IrIn2 in Fm-3m | r²SCAN | volume: 21.4 Å³ per atom
Ba2SbTe in P2_1/c, No. 14, nonmagnetic calculation | r²SCAN | volume: 42.7 Å³ per atom